DFT results

We ran DFT-r2SCAN on a Ga atom (bonded to 4 O; 3.69 Å from the defect) at interstitial H (charge +1; as a hydroxyl; nearest metals Zn at 2.3 Å, Zn at 2.6 Å, Zn at 2.6 Å, In at 2.7 Å and In at 2.8 Å) in a-InGaZnO (In:Ga:Zn = 1:1:2) (remark: such values missed their lab check; a learned potential made the glass) and found that its ⁷¹Ga QCC (C_Q) is 13.3 MHz and its asymmetry parameter of the nuclear quadrupole interaction is 0.52.

When Ru in place of one Ir atom 3.8 Å below the Ir(100) surface is calculated with RPBE on rescaled rev-vdW-DF2 geometries (remark: the same calculation in rev-vdW-DF2 missed its lab check on pure metals; the real surface reconstructs, unlike this one), the formation energy of substitutional Ru on the Ir site (referenced to the elemental solids) is -0.11 eV.

We ran DFT-PBEsol on Pb3Sr in Pm-3m, cubic (relaxed using the r2SCAN functional) (remark: the lattice has imaginary phonons at 295 K in one or more functionals) and found that its ⟨vF⟩ is 9.21 ×10⁵ m/s.

When a pair of neutral H and Ni atoms in vacuum (energies in the center-of-mass system, collision at zero impact parameter, lowest state found) is calculated with scalar-relativistic LDA (remark: not checked against measurements), the distance of closest approach at 1 eV is 0.950 Å, the distance of closest approach at 3 eV is 0.890 Å, the distance of closest approach at 10 eV is 0.761 Å, the distance of closest approach at 30 eV is 0.598 Å, the distance of closest approach at 100 eV is 0.4192 Å and the distance of closest approach at 300 eV is 0.2812 Å.

We ran r²SCAN on r²SCAN+rVV10 geometries on the Zr_Hf defect at the head-to-tail 90° (011) domain wall in Pca21 HfO2 (twin operation: (a,c,b) (b↔c), charge: 0, defect coordinates (nonpolar parent cell): (0, 0, 0), wall area/defect: 74 Å²) (remark: not checked against measurements) and found that its defect–domain-wall binding energy (positive = attractive) is -0.001 eV and its unsigned energy difference of the defect between the two domains is 0.001 eV.

We ran r²SCAN+rVV10//rev-vdW-DF2 on gaseous Zn4(OCH2tBu)4(Et)4 in the saturated vapor over solid Zn4(OCH2tBu)4(Et)4 (molecular crystal, space group P42/n, 2 formula units per primitive cell) (remark: the same calculation in rev-vdW-DF2 missed its lab check on differences between like compounds; melting and decomposition are ignored; a very soft mode may overstate the entropy and pressure) and found that its mole fraction in the saturated vapor at a total pressure of 1 Torr is 0.71.

When the gas-phase reaction Ir(cod)Cp → Ir(cod) + Cp (cod: 1,5-cyclooctadiene) is calculated with PBE0-D3(BJ) (remark: not checked against measurements), the ΔHr(T = 298 K) is 468.4 kJ/mol and the reaction entropy at 298 K and 1 bar is 212 J/(mol K).

When gaseous AsMe (name: methylarsenic) is calculated with binary-encounter-Bethe (BEB) theory on Hartree-Fock orbitals with an ωB97M-V threshold (remark: not checked against measurements), the Maxwellian EII rate coefficient at kT_e = 2 eV is 5.3e-16 m³/s, the Maxwellian EII rate coefficient at kT_e = 3 eV is 3.2e-15 m³/s, the Maxwellian EII rate coefficient at kT_e = 5 eV is 1.6e-14 m³/s and the Maxwellian EII rate coefficient at kT_e = 10 eV is 6.5e-14 m³/s.